{"compound": "polar orthorhombic hafnium oxide", "space_group": "Pca2_1, No. 29", "system": "Mo diffusing interstitially, path: the lowest for long-range travel along one line, charge +2", "method": "r²SCAN", "remark": "a change of spin could lower the barrier; a rival form or path lies close; not checked against measurements", "lowest principal component of the activation elastic dipole tensor, transition state minus the orientation average of the ground state (positive if the crystal expands) [eV]": -17.2, "intermediate principal value of the saddle-point elastic dipole tensor relative to the orientation-averaged ground state (positive = expansive) [eV]": 5.3, "max. principal value of the migration dipole tensor, transition state minus orientational average of the ground state (> 0 for expansion) [eV]": 10.8}
{"compound": "zinc-blende indium phosphide", "space_group": "F-43m, No. 216", "system": "Sn diffusing interstitially, path: the lowest for long-range travel, charge +2", "method": "HSE", "remark": "a rival form or path lies close; the same calculation in r2SCAN missed its lab check", "lowest principal component of the activation elastic dipole tensor, transition state minus the orientation average of the ground state (positive if the crystal expands) [eV]": -6.8, "intermediate principal value of the saddle-point elastic dipole tensor relative to the orientation-averaged ground state (positive = expansive) [eV]": -4.6, "max. principal value of the migration dipole tensor, transition state minus orientational average of the ground state (> 0 for expansion) [eV]": 9.8}
{"compound": "wurtzite gallium nitride", "system": "vacancy-mediated Be diffusion on the Ga sublattice, path: the lowest for long-range travel within one plane, charge -4", "method": "HSE", "remark": "the pair may not be bound; a rival form or path lies close; not checked against measurements", "lowest principal component of the activation elastic dipole tensor, transition state minus the orientation average of the ground state (positive if the crystal expands) [eV]": 3.4, "intermediate principal value of the saddle-point elastic dipole tensor relative to the orientation-averaged ground state (positive = expansive) [eV]": 8.1, "max. principal value of the migration dipole tensor, transition state minus orientational average of the ground state (> 0 for expansion) [eV]": 11.1}
{"compound": "α-alumina", "system": "Pd diffusing interstitially, path: the lowest for long-range travel within one plane, charge 0", "method": "r²SCAN", "remark": "not checked against measurements", "lowest principal component of the activation elastic dipole tensor, transition state minus the orientation average of the ground state (positive if the crystal expands) [eV]": -1.1, "intermediate principal value of the saddle-point elastic dipole tensor relative to the orientation-averaged ground state (positive = expansive) [eV]": 6.3, "max. principal value of the migration dipole tensor, transition state minus orientational average of the ground state (> 0 for expansion) [eV]": 15.7}
{"compound": "diamond cubic Si", "space_group": "Fd-3m", "system": "Hf migration by the interstitial mechanism, path: the lowest for long-range travel, charge 0", "method": "HSE", "remark": "a change of spin could lower the barrier; the same calculation in r2SCAN missed its lab check", "lowest principal component of the activation elastic dipole tensor, transition state minus the orientation average of the ground state (positive if the crystal expands) [eV]": -2.5, "intermediate principal value of the saddle-point elastic dipole tensor relative to the orientation-averaged ground state (positive = expansive) [eV]": 5.6, "max. principal value of the migration dipole tensor, transition state minus orientational average of the ground state (> 0 for expansion) [eV]": 17.2}